{"formula": "tetragonal Sc4AuGa3", "sg": "P4/mmm", "case": "neutral Au(Ga) defect (site 2 of 2), 32-site supercell", "xc": "HISS", "density of states within about 0.4 eV of the Fermi level [states/eV per atom]": 0.382}